Computed values

WC run on Sn2GeSiO8 in P-1 finished: hole conductivity effective mass (directional harmonic mean) = 1.653 m0, ΔE_mix vs. C2/m Ge3SiO8 and C2/m Sn3SiO8 = 9.610 meV per atom
revPBE+D3(BJ) run on ordered Ba0.25Sr0.75SiN2 in Cm finished: hole conductivity effective mass (directional harmonic mean) = 0.848 m0
DFT-LDA run on ordered Mg0.5Cd0.5F2 in P4/mmm finished: hole conductivity effective mass (directional harmonic mean) = 1.984 m0
GGA-PBEsol run on Li9P2N in R-3m finished: hole conductivity effective mass (directional harmonic mean) = 0.931 m0, polycrystalline shear modulus in the Voigt-Reuss-Hill approximation = 17.66 GPa, VRH Young's modulus = 45.29 GPa, ω_max(Γ) of the simulation cell = 668.5 cm-1, ν_VRH = 0.282
PBEsol+D3(BJ) run on InGa2N3 in Cm finished: hole conductivity effective mass (directional harmonic mean) = 0.289 m0
DFT-LDA run on ordered Cs0.5Rb0.5TlBi2O4 in C2 (remark: doubtful: it relaxed to a cell whose proportions differ from the given one's by over 8%) finished: hole conductivity effective mass (directional harmonic mean) = 1.183 m0, ΔE_mix vs. C2 RbTlBi2O4 and C2 CsTlBi2O4 = 1.936 meV per atom
GGA-PBEsol run on ordered Cs0.25Rb0.75Br0.5I0.5 in I4mm finished: hole conductivity effective mass (directional harmonic mean) = 1.098 m0, polycrystalline shear modulus in the Voigt-Reuss-Hill approximation = 7.95 GPa, VRH Young's modulus = 20.23 GPa, ω_max(Γ) of the simulation cell = 86.96 cm-1, ΔE_mix vs. P4/mmm Cs2BrI and P4/mmm Rb2BrI = 3.790 meV per atom, ν_VRH = 0.273
r²SCAN run on CdIn2Se2S2 in C2 finished: hole conductivity effective mass (directional harmonic mean) = 0.409 m0, ΔE_mix vs. I-4 CdIn2Se4 and I-4 CdIn2S4 = 2.602 meV per atom
GGA-PBEsol run on ordered Cd0.6Zn0.4S0.6Se0.4 in R3m finished: hole conductivity effective mass (directional harmonic mean) = 0.246 m0
PBE+D3 run on ordered GaSe0.5S0.5 in P3m1, two-dimensional crystal, 2-layer slab finished: hole conductivity effective mass (directional harmonic mean) = 3.425 m0
PBE+D3(BJ) run on Sn3S2Se4 in Cm finished: hole conductivity effective mass (directional harmonic mean) = 1.086 m0
rev-vdW-DF2 run on boron nitride in P-6m2, two-dimensional crystal, 2-layer slab finished: hole conductivity effective mass (directional harmonic mean) = 1.325 m0